Simulation summary

* WOI$_{4}$ surface species on an WSi$_{2}$(112) slab (tetragonal, Si-terminated): RPBE//rev-vdW-DF2 (remark: the same calculation in rev-vdW-DF2 missed its lab check; the surface itself rearranges; some starts fell apart, so it may be short-lived) surface binding energy of the adsorbate, E$_{b}$ (negative if bound) -1.88 eV, formation energy referenced to solid W and gas-phase HI, H$_{2}$O and H$_{2}$ -2.95 eV
* a 6-atom Cu cluster on bare β-Mo2N(001), lowest form found, unreacted with the surface: r²SCAN+rVV10 (remark: this method missed its lab check; the slab's magnetism may be an artefact; a cluster changed between flat and heaped in this method; the heaped form may be barely stable, or a saddle; the flat form isn't level) energy gain per atom on clustering of isolated adatoms (positive if clustering is favourable) 0.18 eV, single-atom removal energy, referenced to an isolated adatom on the surface 0.12 eV, ΔE per atom relative to bulk metal 0.42 eV, cluster binding energy per atom with respect to atoms in vacuum (> 0 if bound) 3.72 eV, reaction energy for dissociation into adsorbed fragments of 4 and 2 atoms 0.98 eV, reaction energy for dissociation into adsorbed fragments of 3 and 3 atoms 0.73 eV
* hydroxylated monoclinic HfO$_{2}$($\bar{1}$11) (2.3 terminal OH and 2.3 bridging OH per nm²) with adsorbed RuO$_{4}$, adsorbed as the whole molecule, 0.76 per square nanometre: r²SCAN+rVV10 (remark: not checked against measurements) adsorption energy, negative when adsorption is favourable -1.52 eV
* amorphous InGaZnO4 of low density (4.75 g/cm³), Zn atom (bonded to 5 O; 2.93 Å from the defect) at interstitial H (charge -1; as a hydroxyl; nearest metals Zn at 2.4 Å, In at 2.5 Å, Zn at 2.5 Å, Zn at 2.9 Å and Ga at 3.1 Å): DFT (r2SCAN) (remark: not checked against measurements; a learned potential made the glass; metals trap two of the electrons, and in HSE06 such forms are almost never as stable as charge +1; without the cell's charged background, about 0.2 eV higher per unit of positive charge; with the core hole its sign may differ) initial-state Zn 1s core-level shift (CLS) from the mean Zn binding energy in the defect-free film -0.36 eV, ΔE$_{B}$(Zn 1s, initial state) with respect to the same site in the defect-free cell -0.08 eV